Simulation summary

RPBE//rev-vdW-DF2 run on Si3H8 adsorbed on Si-terminated TaSi2(10-12) precovered with 7.9 CH3O per nm², 1.53 nm² cell (remark: the same calculation in rev-vdW-DF2 missed its lab check on clean surfaces; the surface itself rearranges; the layer rearranges into a lower form than its reference; an adsorbed state may be short-lived; it may split as it lands; the layer has a lower arrangement that the search missed; the search may have missed a lower arrangement of the layer; may include a further rebuilding of the surface) finished: binding energy to the surface (negative if bound) = 0.24 eV